Compound; Space group; Case; Functional; Result
VWO5; I4mm; -; LAK; average DOS within approximately ±0.2 eV of the Fermi level 0.326 states/eV per atom
Hf4Sn2SiGeO16; P-4m2; +1.6% uniaxial strain parallel to [110]; r2SCAN; mean atomic volume 12.1 A^3/atom